First-principles data

ScGa₂AlN₄ (I4̄) by SevenNet-l3i5 (machine-learned potential) → elastic stiffness coefficient c44 104.7 GPa, Hill-averaged Poisson ratio 0.304, aggregate compressional wave velocity VP 7.510 km/s, transverse acoustic velocity vT in polycrystalline form 3.983 km/s, elastic Debye temperature θD 576.3 K
FeSbO₄ (I4₁md), biaxial ε∥ = +2.4%, (001) plane by HSE06 → magnetic moment 0.00 μB per atom
LiYbMn2P2 (P-3m1) by r²SCAN (remark: not the ground state; doubtful) → E_form -0.61 eV/atom
Zn6S2Te3Se (P1) by r²SCAN → orientationally averaged effective hole mass (harmonic average) 0.325 m_e